We ran rSCAN on ScBN₂ (space group P3m1, No. 156) (remark: doubtful) and found that its conduction-band effective mass is 0.97 mₑ. When cubic PbTiO3 (space group Pm-3m) is calculated with DFT-PBE (remark: doubtful), the conduction-band effective mass is 0.70 mₑ. When Mg₃SeTe₂ (space group C2/m, No. 12) is calculated with DFT (LDA) (remark: doubtful: the gap is so narrow that the bands may be inverted), the conduction-band effective mass is 0.22 mₑ. We ran LAK on BaSrTi2O6 (space group Cm) and found that its conduction-band effective mass is 0.86 mₑ. We ran PBE+D3(BJ) on Ga₂Al₄As₃Sb₃ (space group Cm, No. 8) (under biaxial strain of +0.75% in the (100) plane) and found that its conduction-band effective mass is 0.07 mₑ. When HgZn₃S₃Se (space group P3m1, No. 156) is calculated with RPBE, the conduction-band effective mass is 0.13 mₑ. We ran PBE+D3(BJ) on NbS₂Cl₂ (space group C2/m, No. 12) (-3.6% axial strain along [001] at fixed cross-section) (remark: doubtful) and found that its conduction-band effective mass is 0.88 mₑ. We ran PBE+D3(BJ) on AlB₅N₆ (space group Amm2, No. 38) (under an applied pressure of 4.5 GPa) and found that its conduction-band effective mass is 0.49 mₑ.